First-principles data

- tetragonal MgCu4P2 in P42/mnm: MACE-MPA-0 (machine-learned potential) volume per atom 14 Å³ per atom
- CsAu3S2 in P-3m1, neutral Au-on-S antisite, 36-atom cell, from the pure elements: GGA-PBEsol formation enthalpy 2.5 eV
- tetragonal Au2Cu in I4/mmm, (001)-oriented surface, 21.9 Å slab: r²SCAN work function φ 4.9 eV
- cubic AgInBi in F-43m, (110)-oriented surface, 12.0 Å slab: r²SCAN work function φ 4.3 eV
- rhombohedral perovskite LaCuO3, Pb atom occupying a Cu lattice site, 1/8 substitution: HSE06 (remark: doubtful: the cells may differ in a second way, such as a distortion that only some of them made, so their differences needn't come from the stated change) average DOS within approximately ±0.4 eV of the Fermi level 0.101 states/eV per atom
- tetragonal AgCu5Zn4 in P4/mmm: r2SCAN+rVV10 volume per atom 13 Å³ per atom
- Hf3Ge2 in P4/mbm, Sb substituting for Hf (4-fold site), 1 in 18: PET-OMat-S (machine-learned potential) substitution energy E_sub 2.3 eV
- rhombohedral Ga4AlP3As2 in R3m: r2SCAN+SOC (remark: doubtful: it includes the strain energy of another functional's geometry) formation energy from the elements -0.5 eV atom⁻¹